First-principles data

When Nb2CN (Imm2) is calculated with revPBE (remark: doubtful: it includes the strain energy of another functional's geometry), the energy relative to the ordered P4/nmm structure is -10.17 meV atom⁻¹.